Mg2Ti3Pt23 [#10] by r²SCAN -> formation enthalpy -0.53 eV/atom
Ca3Pd12Ag [#229] by r²SCAN -> formation enthalpy -0.38 eV/atom